Computed values

When the neutral V_Si defect (next to 2 Ge and 2 Si) in monoclinic GeSi3 (P2/m, #10) (calculated in a cell of 32 atoms) is calculated with LDA (remark: doubtful: the moment doesn't fit the electron count, so bands are partly filled on this k-mesh), the calculated energy of the lowest unoccupied state relative to the highest occupied state is 0.000 eV.
Experiment gives Sb2Se3 (Pnma) an electron affinity of 4.15 eV. We ran HSE06@PBE on a nanosheet of orthorhombic Sb2Se3 (Pnma, #62) (2 ML) and found that its electron affinity is 4.03 eV.